- ZrAuTl in P4/nmm: r²SCAN volume 22.1 Å³ per atom